Computed values

At the r2SCAN level, Ru2Cr (#63) shows an enthalpy of formation of 0.12 eV atom⁻¹.

At the r2SCAN level, Ga3LaO6 (#14) shows a theoretical VBM–CBM gap of 3.79 eV.

At the r2SCAN level, GaIrCr (#189) shows a ρ of 12.28 g/cm³, a signed distance to the hull of all other phases (positive above) of 7 meV per atom, an atomization energy per atom of 4.82 eV atom⁻¹ and a density of states at the Fermi level of 0.59 per eV per atom.

According to r2SCAN+U+rVV10, WFeBr3Cl3 (#9) has a ρ of 4.56 g/cm³ and a signed distance to the hull of all other phases (positive above) of -1 meV per atom.